r2SCAN+SOC predicts that Ta3AsP2 in P-6m2 has an average volume per atom of 16.3 Å³ per atom.